Compound, Symmetry, System, Method, Remark, Result
the gas-phase reaction SiHMe(OEt)2 + H2O → SiHMe(OH)(OEt) + EtOH, -, -, ωB97M-V//PBE0-D3(BJ), not checked against measurements, ΔH_rxn at 298 K 5.2 kJ mol⁻¹; Gibbs free energy of reaction at 298 K and 1 bar -2 kJ mol⁻¹; Gibbs free energy of reaction at 500 K and 1 bar -8 kJ mol⁻¹; Gibbs free energy of reaction at 700 K and 1 bar -15 kJ mol⁻¹
4H-SiC, P63mc, "W on Si's site, on the quasi-cubic site of Si, net spin 0 μB at charge +2 and 1 μB at charge +1", hybrid DFT (HSE06), -, (2+/+) level relative to the valence band maximum 1.03 eV; (2+/+) level's depth below the conduction band minimum 2.11 eV
P substituting for Si at the coincidence interface of B20 CoSi(001) with Ti-terminated TiN(111), -, "most stable site, one solute atom per 1.15 nm², matched at 6:15 surface cells, rotated by 0°, TiN strained by 1.5% and -2.4%", DFT (r2SCAN), "an idealized interface, with no sites tried inside the TiN; the host has moments that may be an artifact; the interface was relaxed in a higher electronic state", nearest Co neighbour distance from the P solute 2.20 Å; nearest Ti neighbour distance from the P solute 2.31 Å; nearest Si neighbour distance from the P solute 2.53 Å; net Bader charge of the P solute -0.69 e; Voronoi volume of the P solute 11.3 Å^3
bare TiN(100) vs. amorphous SiO₂ (4.1 OH nm⁻²), -, "initial uptake of MoCl5 after the inhibitor 1,3-dimethylimidazol-2-ylidene (100 Pa; a layer with a one-molecule gap in each cell wherever it stays), precursor supplied at 10 Pa", transition-state theory on rev-vdW-DF2//r2SCAN+rVV10 (no better than guessing on published processes), "this method missed its lab check on sticking probabilities; first steps on ideal surfaces, not a film's selectivity; one patch of a glass that a learned potential made; the slab has a lower form; this approach missed its lab check on selectivity; uptake on SiO2 may be too low; uptake on TiN(100) may be too high", "decades of uptake selectivity, TiN(100) over SiO₂, at 250 °C 2.0; decades of uptake selectivity, TiN(100) over SiO₂, at 400 °C 2.5; decades of uptake selectivity, TiN(100) over SiO₂, at 550 °C 2.8"
gas-phase ion-pair dissociation e⁻ + GaF₂I → GaFI⁺ + F⁻ + e⁻, -, -, CCSD(T)//ωB97X-D3(BJ), not checked against measurements, thermodynamic threshold energy at 0 K 9.92 eV
HfO₂ in space group Pca2₁ (No. 29), -, "-2% biaxially strained (011) film, homogeneous polarization reversal by polar/spacer layer interchange", DFT (r2SCAN), the same calculation in r2SCAN+rVV10 missed its lab check; real films switch at far lower fields, "intrinsic coercive field from the maximum slope of the switching path, forward 18.1 MV/cm; backward intrinsic coercive field (maximum-slope estimate from the switching path) 18.7 MV/cm"
reaction Ru(CH2C(CH)CH2)(cymene)* → Ru(cymene)* + CH2C(CH)CH2* on Ru(0001), -, cymene: p-cymene, RPBE//rev-vdW-DF2, this method puts whole depositions too far uphill, ΔE of reaction with adsorbates at infinite separation -0.07 eV
Lu vacancy on Al/Lu-terminated C15 Al2Lu(110), -, "without reconstruction, thermodynamically most stable termination", DFT (r2SCAN), this method missed its lab check on pure metals' adatoms; a lower electronic state may exist; this ideal face wouldn't be stable in equilibrium, "migration barrier along [-110] 0.98 eV; activation energy Q for [-110] diffusion, formation plus migration, at exact stoichiometry and 300 °C 1.39 eV"
HfSiO4, I41/amd, "vacancy of Hf, net spin 0 μB at charge 0 and 1 μB at charge -1", hybrid DFT (HSE06), one charge is never the lowest (negative U), configuration coordinate displacement ΔQ for the 0/-1 transition 6.13 amu^½ Å; maximum atomic displacement between charge states 0 and -1 0.87 Å
amorphous 10:1:1 indium-gallium-zinc oxide, -, "In atom (bonded to 5 O; 3.65 Å from the defect) at an O vacancy holding one H (charge +1; as H on metal; the missing O was bonded to 3 In; nearest metals In at 2.0 Å, In at 2.3 Å, In at 2.4 Å, In at 3.1 Å and In at 3.6 Å)", LAK on r2SCAN geometries, "such values missed their lab check, which had only other elements; a learned potential made the glass", C_Q (e²qQ/h) of ¹¹⁵In -127 MHz
bare (0001)-oriented cobalt surface, -, "surface Co atom (bonded to 9 Co, and to O of the adsorbate; 0.1 Å above the adsorbate-free surface's top heavy atom; one of 9 alike) beside reacted O3 (split into 3 × O (on Co)), adsorbed at a surface density of 1.19 × 10¹⁴ per cm²", r2SCAN on r2SCAN+rVV10 geometries, other products may be lower, "ground-state Bader charge of Co 0.25 e; Bader atomic charge q(Co) in the core-hole final state, hole charge counted 0.10 e; site-resolved Co spin moment in the electronic ground state 1.89 μ_B; Co atomic spin moment (core-hole state) 0.56 μ_B; initial-state Co 2p3/2 CLS range over like atoms (max − min) 0.15 eV"
"h-BN-like AlN with 16.7% Er substitution on the cation sublattice, layers constrained to be planar", -, "0 GPa, Al₄₀Er₈N₄₈ quasirandom supercell, single configuration", HSE06 on r2SCAN+rVV10 geometries, not checked against measurements, energy relative to the wurtzite phase 229.2 meV per formula unit
0.25 ML O(fcc)/Ir(111)-(2×2), -, "surface Ir atom (bonded to 9 Ir, and to C of the adsorbate; 1.2 Å below the adsorbate-free surface's top heavy atom) beside intact adsorbed hexafluoroacetylacetone (enol), adsorbed at a surface density of 0.98 × 10¹⁴ per cm²", r2SCAN on r2SCAN+rVV10 geometries, a bond of the surface opens, "ground-state Bader charge of Ir 0.08 e; Bader atomic charge q(Ir) in the core-hole final state, hole charge counted -0.10 e"
graphite(0001), -, "one impact of a neutral 14 eV Ar atom, incident at 45° from the normal, on a line that passes 1.42 Å from C at the top and 0.43 Å from C at the top, slab at 0 K", r2SCAN molecular dynamics, "one trajectory, not a mean", "max. Ar depth relative to the highest host atom (positive below, negative above) -1.63 Å; projectile–C distance of closest approach 2.04 Å; energy of the most energetic C recoil in the target 1.31 eV"
bare α-Al2O3(0001), -, "surface O atom (bonded to 3 Al, and to Si of the adsorbate; level with the adsorbate-free surface's top heavy atom) beside reacted SiH3Cl (split into SiH3 (on O) and Cl (on Al)), coverage 0.73 per nm²", r2SCAN+rVV10, other products may be lower, length of the shortest oxygen–aluminum bond 1.85 Å; longest O–Al bond length 2.16 Å; d(O–Si_ads) 1.69 Å
"otherwise H-covered Si(001)-2×1, with its top two layers of Ge", -, "reaction Cl* + H* → HCl(g) (recombinative desorption) at neighbouring atoms of two dimers in one row (Ge-Cl and Ge-H), A = 2.36 nm² per surface cell", r2SCAN+rVV10, -, change in zero-point energy on reaction to the separated products -0.06 eV
an O vacancy near the interface of orthorhombic Hf0.5Zr0.5O2(100) on amorphous SiO2, -, "0.3 Å into the orthorhombic Hf0.5Zr0.5O2 from interface 1, total charge +2, reaction: H in the O vacancy + H on a nearby anion → the vacancy + H2", DFT (r2SCAN), "one path at one site in one model; an end point may not be fully relaxed; more than one step, with one saddle converged; the path dips below its end; not checked against measurements", "E_a,rev 0.67 eV"
cubic platinum, Fm-3m, "suspended 1.26 nm diameter [110]-oriented nanowire, longitudinal transport at 300 K, 23 atoms per period", r2SCAN on rescaled PBEsol geometries, not checked against measurements, ballistic conductance for a Fermi level shift of -0.2 eV 20.3 G₀; ballistic conductance for a Fermi level shift of -0.1 eV 22.7 G₀; ballistic conductance for a Fermi level shift of +0.1 eV 19.9 G₀; ballistic conductance for a Fermi level shift of +0.2 eV 20.9 G₀
zinc-blende GaAs, F-43m, "Cl on As's site, neutral, Cl relaxed off the site, 1e20 defects/cm³", PBEsol (partly with r2SCAN force constants) + T-matrix and Boltzmann transport, "the same calculation in r2SCAN missed its lab check; rough, as an atom is too loosely held to be harmonic", "avg. phonon-defect scattering rate (ΔM only, f = 0.5 THz) 0.0042 ns⁻¹; avg. phonon-defect scattering rate (ΔM only, f = 1 THz) 0.077 ns⁻¹; avg. phonon-defect scattering rate (ΔM only, f = 1.5 THz) 0.56 ns⁻¹; avg. phonon-defect scattering rate (ΔM only, f = 2 THz) 3.3 ns⁻¹; avg. phonon-defect scattering rate (ΔM only, f = 3 THz) 10 ns⁻¹; avg. phonon-defect scattering rate (ΔM only, f = 4 THz) 2.9 ns⁻¹"
the gas-phase dissociative ionization e⁻ + SiFCl2I → SiFClI⁺ + Cl + 2 e⁻, -, -, PBE0-D3(BJ)//ωB97X-D3(BJ), not checked against measurements, thermodynamic threshold energy at 0 K 12.46 eV
"TiN (100), bare", -, "reaction [C2H5S]* + Ru(tmm)(CO)3 → [C2H5S]Ru(tmm)(CO)2* + CO (Ru(tmm)(CO)3 = tricarbonyl(trimethylenemethane)ruthenium) at a full inhibitor layer of ethanethiol (bound by EtSH → C2H5S* + ½ H2; 5.0 per nm²), supercell area 1.78 nm², p_gas = 10 Pa", transition-state theory on r2SCAN+rVV10, not checked against measurements; an unconfirmed saddle; its electronic state is in doubt; other bonds change too; with estimated vibrations, "activation energy of the reaction from the adsorbed state, from the local Arrhenius slope at 250 °C 2.04 eV; log10 of the prefactor of the reaction from the adsorbed state in s⁻¹ at 250 °C 11.3; common logarithm of the forward reaction rate coefficient (per second, from the adsorbed state) at 250 °C -8.4"
Al, Fm-3m, Y on Al's site, RPBE, the same calculation in PBEsol missed its lab check, triply degenerate eigenvalue of the elastic dipole tensor (> 0 for dilatation of the crystal) 8.5 eV
"substitutional hydrogen on an oxygen site, H_O, in amorphous indium gallium zinc oxide (In:Ga:Zn = 4:1:1)", -, "E_F − E_CBM = 0, vs. ½O₂ and ½H₂", DD-PBE0, "a learned potential made the glass; not checked against measurements; some of its traps are shallow in r2SCAN, and may ionise in a larger cell", standard deviation of the site-dependent formation energy for the charge state q = -1 0.49 eV
wurtzite GaN, P63mc, "Sr on Ga's site, net spin 2 μB at charge +1 and 1 μB at charge 0", hybrid DFT (HSE06), "the carrier changes its orbital on the way; such barriers missed their lab check, and real ones can be far lower", "E_b,p (classical, CC diagram, q = 0 before capture) 0.04 eV"
clean RuAl(110) slab, -, "surface Ru atom (bonded to H, 6 Al and 4 Ru, and to C and Zn of the adsorbate; 0.2 Å above the adsorbate-free surface's top heavy atom; one of 2 alike) beside intact adsorbed ZnEt2, adsorbed at a surface density of 1.00 × 10¹⁴ per cm²", PBEsol ΔSCF on r2SCAN+rVV10 geometries, "its lab check passed, but had no case like this; at best metastable, as a reacted form is lower", Ru 3d5/2 binding energy shift relative to the substrate peak 0.28 eV
"indium gallium oxide (amorphous, 3 In per 1 Ga)", -, "In atom (neighbours O at 2.08, 2.08, 2.14, 2.18 and 2.29 Å; nearest metal In at 3.11 Å; 3.27 Å from the defect) at an O vacancy holding one H (charge 0; as H on metal; the missing O was bonded to 4 In; nearest metals In at 1.9 Å, In at 2.0 Å, In at 2.4 Å, In at 3.8 Å and In at 3.8 Å)", DFT (r2SCAN), a learned potential made the glass; it may ionize in a larger cell; this form is never the stable one in HSE06, l = 0 component of the spin population in the atom's PAW augmentation sphere 0.006 electrons; n_p↑ − n_p↓ within the atomic PAW sphere 0.004 electrons; on-site d spin population (PAW sphere) 0.001 electrons
HF₂⁻-mediated Sn–O bond breaking with NH₄⁺ participation in the SnO₂ model compound Sn(OH)₃-OSn(OH)₃ in water, -, "explicit solvation by 3 extra waters, 1 molar etchant in preassociated form, bond from metal to entering group formed first", ωB97M-V/SMD//B3LYP-D4, "this method missed its lab check; includes the metal's uptake of water; the metal may hold too few waters; forms with a further bridge, which can be much lower, were left out", "ΔE_elec of the reactant complex vs. separated reactants -127.4 kJ mol⁻¹; electronic energy of the first saddle point (Sn–F bond making with H transfer) relative to the separated-reactant asymptote -117.9 kJ mol⁻¹; ΔE_el(INT1, bond intact, new non-aqua ligand on the metal) vs. separated reactants -191.4 kJ mol⁻¹; electronic energy of the second transition state relative to the separated reactants (Sn-F forms and 2 H transfers) -143.5 kJ/mol; ΔE_el of INT2 vs. separated reactants (scissile bond intact, new non-aqua ligand on the metal) -224.7 kJ mol⁻¹; electronic energy change from the separated reactants to transition state 3 (Sn-O bond dissociation) -169.4 kJ mol⁻¹"
3C-SiC (space group F-43m) with 0.926% of the C atoms replaced by P (4.5×10²⁰ cm⁻³), -, "periodic dopants in the neutral charge state, lattice vectors of the r2SCAN-relaxed undoped host", DFT (r2SCAN), the same calculation in HSE06 missed its lab check, relative SOC correction to m_opt for the undoped host with rigid bands at the same electron concentration n 0.0 %
complexation equilibrium [Mn(H₂O)₆]²⁺ + C₃H₃N₂⁻ ⇌ [Mn(C₃H₄N₂)(OH)(H₂O)₄]⁺ + H₂O in water, -, "ligand, in any protonation state: pyrazole", r2SCAN-D4/SMD//B3LYP-D4 with no outer waters, the same calculation in ωB97M-V/SMD missed its lab check; the method's mean absolute error on like measurements is 8.8 log units, base-10 logarithm of the binding constant K at 25 °C 11.8
reaction Ti(N(CH3)2)2Cl* + AlH(CH3)2Cl* → TiH(N(CH3)2)2Cl* + Al(CH3)2Cl* on Al-terminated γ-TiAl(110), -, -, harmonic transition-state theory on r2SCAN+rVV10//rev-vdW-DF2, "the same calculation in rev-vdW-DF2 missed its lab check on barriers; the barrier may be far too high, as the path may not begin at the reactant's lowest pose; the slab's lower magnetic state isn't used", "log10 of the reverse rate constant in s⁻¹ at 300 °C, per site at unit coverages -0.2"
amorphous WO3 with 4.1 OH per nm² (a model of tungsten's native oxide), -, "reaction O-H* + HfCl4 → O-HfCl3* + HCl at a full inhibitor layer of acetic acid (bound by AcOH + OH* → C2H3O2* + H2O; 3.4 per nm²), less one molecule per cell,, 1.46 nm² cell, gas at 10 Pa", transition-state theory on optB88-vdW//r2SCAN+rVV10, not checked against measurements; a structure isn't fully relaxed; one patch of a glass that a learned potential made; other bonds change too; with estimated vibrations, "log10 of the net turnover frequency in s⁻¹ at 150 °C, neglecting competing reactions 3.0; log10 of the net turnover frequency in s⁻¹ at 250 °C, neglecting competing reactions 4.0; log10 of the net turnover frequency in s⁻¹ at 350 °C, neglecting competing reactions 3.8"
reaction 3 NiCp(NO)(g) + SiCl4(g) + 7/2 H2(g) → Ni3Si(s) + 3 CpH(g) + 3 NO(g) + 4 HCl(g), -, -, RPBE//rev-vdW-DF2, "this method missed its lab check, putting depositions too far uphill", ΔE_el for the reaction 4.03 eV; Gibbs free energy of reaction at 200 °C and 1 bar partial pressure of each gas 1.89 eV; Gibbs free energy of reaction at 300 °C and 1 bar partial pressure of each gas 1.43 eV; Gibbs free energy of reaction at 400 °C and 1 bar partial pressure of each gas 0.99 eV